[DFT-r2SCAN] HfZnGe [No. 129]: absorptive part of the interband relative permittivity at 3 eV = 19, absorptive part of the interband relative permittivity at 5 eV = 14
[DFT-r2SCAN] SrIrN [P42/mmc]: real permittivity ε′ at 633 nm = -3.0, ε_2 at 633 nm = 4.2
[DFT-r2SCAN] Gd4Zn3Si5 [Pmm2]: silicon 3p occupation number per atom = 3.2, DOS-weighted average of E − E_F over occupied Si 3p states = -3.26 eV
[DFT-r2SCAN] CeAcPa2O8 [No. 119]: Ac-site V_zz = 12.5 ×10²¹ V/m², η_Q(Ac) = 0.17, O-site V_zz = 1.74 ×10²¹ V/m², η_Q(O) = 0.80, absolute value of eQV_zz/h at the oxygen nucleus = 1.08 MHz, highest zero-field quadrupole resonance frequency of the O nuclei = 0.295 MHz